First-principles data

When KLaSn₂O₆ in P4/mmm, #123 is calculated with r2SCAN (remark: doubtful), the hole mass (harmonic mean over directions) is 2.095 m_e. When SnSi₅C₆ in P3m1, #156 (+0.75% biaxial strain parallel to (0001)) is calculated with GFN1-xTB (tight binding), the hole mass (harmonic mean over directions) is 1.225 m_e, the energy relative to the unstrained cell is 1.966 meV/atom and the mean in-plane stress, positive in tension is 3.590 GPa. We ran PBEsol on Sc₂Cd₃SnO₈ in Cm, #8 (+1% [001] uniaxial strain) and found that its hole mass (harmonic mean over directions) is 3.759 m_e, its energy relative to the unstrained cell is 0.348 meV/atom and its uniaxial stress, positive in tension is 0.915 GPa. We ran PBE on Pb8Cd2S5Te5 in Cm (-2% uniaxial strain along [100]) (remark: doubtful) and found that its hole mass (harmonic mean over directions) is 0.564 m_e. When Al7P4As2Sb in P1 (on the lattice of Ga7P4As2Sb) is calculated with PBE, the hole mass (harmonic mean over directions) is 0.354 m_e. When MgSnO2 in P4/nmm is calculated with LDA, the hole mass (harmonic mean over directions) is 0.704 m_e. When ordered Sn₀.₂₅Ge₀.₇₅Se₀.₇₅Te₀.₂₅ in Pm, #6 is calculated with GLLB-SC, the hole mass (harmonic mean over directions) is 0.394 m_e. We ran r2SCAN on ordered Ba₀.₅Ca₀.₅SnO₃ in P4/mmm, #123 (remark: doubtful) and found that its hole mass (harmonic mean over directions) is 1.718 m_e.